Simulation summary

With ωB97X-D3(BJ), we obtain for gaseous CrO2(NMe2)2 (name: bis(dimethylamido)dioxochromium) a center–ligand internuclear distance R(Cr–O) of 1.556 Å, a center–ligand internuclear distance R(Cr–N) of 1.794 Å, a N–Cr–N valence angle of 109 deg, a N–Cr–O interatomic angle of 108 deg and an O–Cr–O valence angle of 117 deg.